When Sr$_{2}$Ag$_{2}$PAs [Amm2] is calculated with HISS, the calculated E$_{g}$ is 0.94 eV.
When NaLaSeS [C2/m] is calculated with r²SCAN0, the calculated E$_{g}$ is 3.97 eV.
We ran rVV10 on Sn$_{3}$MgO$_{4}$ [Amm2] and found that its calculated E$_{g}$ is 0.99 eV.
When Na$_{3}$TaS$_{4}$ [P$\bar{4}$3m] is calculated with DFT-HSE06, the calculated E$_{g}$ is 4.03 eV.